When a neutral Cu-on-Sc antisite (12-fold site) in Sc2Cu2Si3 in P21/m (28-atom cell, from the pure elements) is calculated with PET-OMat-S (machine-learned potential), the formation energy E_f is 2.9 eV.
When a (110)-oriented surface of RhPd5 intermetallic in P4/mmm, tetragonal (3.9 Å thick) is calculated with PBEsol, the surface energy is 2.0 J/m^2.
We ran HSE06 on Zr4TiZn in Cmmm and found that its DOS within ~0.2 eV of E_F is 0.843 states/eV per atom.
We ran PBEsol on CaLa2Ni2 in Cmmm and found that its bulk modulus B is 42 GPa.
When Ir5Rh intermetallic in Amm2, orthorhombic is calculated with PBEsol, the DOS within ~0.4 eV of E_F is 1.231 states/eV per atom.
We ran MS1 on Hf6CuGa2 intermetallic in P-62m, hexagonal and found that its DOS within ~0.4 eV of E_F is 0.931 states/eV per atom.
When Rh substituting for Cu in CaCu2O3 in Pmmn (12.5% Rh) is calculated with HSEsol+SOC, the DOS within ~0.4 eV of E_F is 0.215 states/eV per atom.
When Mg2Zn8Se2TeS7 in Pm is calculated with PBEsol, the D_calc is 4.219 g/cc, the avg. NN distance r_NN is 2.362 angstrom, the lattice constant a is 6.780 angstrom, the cell parameter along the b axis is 3.926 angstrom, the lattice parameter c is 16.15 angstrom and the conventional unit cell angle β is 97.90 deg.
We ran r2SCAN on a neutral O vacancy (4-fold site) in Sr2ScTiO6 in C2/m (30-atom cell) and found that its DOS within ~0.4 eV of E_F is 0.368 states/eV per atom, its spin polarisation near the Fermi level is -22.57 %, its net μ_spin per cell is 0.908 μ_B and its maximum local spin moment is 0.128 μ_B.
When Pb substituting for Sn in SnInO4 in I-4m2 (1 in 5) is calculated with r²SCAN+D3(BJ) (remark: doubtful: it includes the strain energy of another functional's geometry), the substitution energy is 2.9 eV.
We ran SG4 on Sr4GaSi3 in Pmm2 and found that its DOS within ~0.4 eV of E_F is 0.444 states/eV per atom.
We ran HISS on a (11-20)-oriented surface of InAl2PSb2 in P3m1, trigonal (4.3 Å thick) and found that its theoretical band gap E_g is 2.4 eV.
We ran LAK on a (100)-oriented surface of ordered HgSe0.5Te0.5 in Pmn21, orthorhombic (6.7 Å thick) (remark: doubtful: it includes the strain energy of another functional's geometry) and found that its surface energy is 0.2 J/m^2.
We ran HSE06 on iron at the nickel position in nickel indium telluride (NiIn2Te4) in I-4, tetragonal (1 out of 5) (remark: doubtful: the cells may be in different spin or electronic states, so their differences needn't come from the stated change) and found that its substitution energy is -6.1 eV.
We ran r²SCAN+D3(BJ) on a 2D form of niobium molybdenum sulfide (NbMo3S8) in Cm, monoclinic (1 ML) and found that its DOS within ~0.2 eV of E_F is 0.271 states/eV per atom.
When a (110)-oriented surface of C1b NiMnSb (10.3 Å thick) is calculated with PBEsol, the surface energy is 1.4 J/m^2.
We ran r2SCAN on SrBaCdPbTe4 in P-1, triclinic and found that its D_calc is 6.002 g/cc, its avg. NN distance r_NN is 3.226 angstrom, its lattice constant a is 9.325 angstrom, its cell parameter along the b axis is 9.365 angstrom, its lattice parameter c is 9.378 angstrom and its Ba–neighbour distance averaged over the 6 closest atoms is 3.394 angstrom.
We ran PBEsol on a neutral Pt-on-Ti antisite (site 2 of 2) in Ti2Pt2Se7Te in Pm (24-atom cell) and found that its DOS within ~0.4 eV of E_F is 0.324 states/eV per atom.
We ran HISS on a (100)-oriented surface of SrRh2Sn2 intermetallic in I4/mmm, tetragonal (4.4 Å thick) and found that its work function φ is 4.1 eV.
When a neutral gold vacancy in Mg8AuAl2 intermetallic in Immm, orthorhombic (vs. pure elements, 44 atoms/cell) is calculated with r2SCAN, the formation energy E_f is 2.2 eV.
We ran PBEsol on a (010)-oriented surface of Hg3STe2 in Imm2, orthorhombic (20.1 Å thick) and found that its work function φ is 4.9 eV.
We ran PET-MAD-S 1.6 (machine-learned potential) on silver at the platinum position in Sr2CaPt6PdB2 in C2/m, monoclinic (1 out of 18) and found that its substitution energy is 1.6 eV.
We ran r2SCAN on a neutral gold vacancy (site 3 of 5) in PtAu15 intermetallic in P-6m2, hexagonal (cell size N_atoms = 32) and found that its avg. 1NN radial relaxation around the defect (+ outward, − inward) is -0.050 angstrom and its largest displacement of a host atom is 0.123 angstrom.
We ran vdW-DF2 on a (110)-oriented surface of Rh5Ni intermetallic in P4/mmm, tetragonal (3.8 Å thick) and found that its work function φ is 5.2 eV.